Simulation summary

DFT (PBEsol) gives polar orthorhombic (Pca21) ZrO2 with Ni on 6.25% of the cation sites and compensating vacancies on 3.12% of the O sites (stress-free, one quasi-random Zr30Ni2O62 cell) (remark: not checked against measurements) an isotropic aggregate bulk modulus, (KV + KR)/2 of 194 GPa and a G_VRH of 85 GPa.

LAK on r2SCAN geometries predicts that an O atom (bonded to 1 In and 3 Zn at 1.89 to 2.23 Å) in amorphous InGaZnO4 quenched at 270 K/ps (defect-free, quenched sample 1) (remark: such values missed their lab check; a learned potential made the glass) has a ¹⁷O quadrupolar coupling constant C_Q of 2.04 MHz.

LDA on r2SCAN+rVV10 geometries predicts that a free-standing α-Ga2O3(11-20) thin film (corundum, R-3c, 7 cation layers) (indexed on a 5.0 × 5.0 × 13.4 Å cell, bare) (remark: not checked against measurements) has a surface energy γ (mean of both faces) of 1.76 J/m^2, an energy relative to the bulk β (C2/m) phase of 297.9 meV per cation, an energy of the crystal that it was cut from relative to the bulk β (C2/m) phase of -6.1 meV per cation and a magnitude of the vacuum-level offset between the two faces of 0.00 eV.

RPBE//r2SCAN+rVV10 predicts that the reaction Hf(NMe2)4 → Hf(NMe2)3* + NMe2* (Hf(NMe2)4 = tetrakis(dimethylamido)hafnium) on bare NiAl(110) (0.92 nm² cell) (remark: not checked against measurements) has an adsorbed-product state energy with respect to the isolated reactants of 1.39 eV.

HSE06 on r2SCAN geometries predicts that an O atom (bonded to 1 In, 1 Ga and 1 Zn at 1.84 to 2.09 Å) in amorphous In-Ga-Zn oxide (In:Ga:Zn = 2:1:1) (defect-free, quenched sample 3) (remark: such values missed their lab check; a learned potential made the glass) has a ¹⁷O quadrupolar coupling constant C_Q of 5.95 MHz.

optB88-vdW//r2SCAN+rVV10 gives the reaction InMe3 → InMe2* + Me* (InMe3 = trimethylindium) on amorphous HfO2 with 6.7 OH per 100 Å² of surface (1.19 nm² cell) (remark: not checked against measurements; one patch of a glass that a learned potential made) an adsorbed-product state energy with respect to the isolated reactants of -0.88 eV.

transition-state theory on ωB97M-V//r2SCAN+rVV10 predicts that the reaction O-H* + SiH2I2 → O-SiH2I* + HI (first ligand exchange) on amorphous SiO2 with 4.1×10¹⁴ OH/cm² (1.45 nm² cell) (remark: r2SCAN+rVV10 missed its lab check on barriers; one patch of a glass that a learned potential made) has a log₁₀ of the first-order rate constant for reaction from the adsorbed state, in s⁻¹, at 300 °C of 3.2 and a log₁₀ of the first-order rate constant for reaction from the adsorbed state, in s⁻¹, at 400 °C of 4.4.

r2SCAN meta-GGA predicts that the sulfur–nitrogen complex (S_{N}–N_{i}) in GaN (charge 0, Cs symmetry, local vibrational mode: the highest of 4, shared by the defect's N and S) has a fraction of the mode's kinetic energy localized on the defect's N atom of 0.68, a fraction of the mode's kinetic energy localized on the defect's S atom of 0.28 and a vibration angle of the defect's N atom with respect to the c-axis of 46 deg.